Computed values

compound	space group	method	strongest Raman line above 50 cm⁻¹ in HSE06 [cm⁻¹]	scattering efficiency of the strongest Raman line above 50 cm⁻¹ in HSE06 [10⁻⁹ per cm and steradian]	scattering efficiency of all the Raman lines above 50 cm⁻¹, longitudinal ones aside, in HSE06 [10⁻⁹ per cm and steradian]	share of the strongest Raman line in the spectrum's area, in HSE06 [%]	highest vibration at Γ, without the longitudinal shift, in HSE06 [cm⁻¹]
MgHfO3	R-3	HSE06	676	42.1	130.3	32	676
orthorhombic Er4O4S3	#38	HSE06	444	9865.8	11845.6	83	579
Ag2ZnSnS4	I-42m	HSE06	333	3277.4	6119.4	54	345
monoclinic Y2O2(O2)	#12	HSE06	989	170.7	432.0	40	989